When the (1 0 0) MoGeSi surface (Pnma, #62) is calculated with r²SCAN, the E_vac − EF is 4.9 eV. When V6ReTc (I4/mmm, #139) is calculated with r²SCAN, the calculated band gap is 0.0 eV.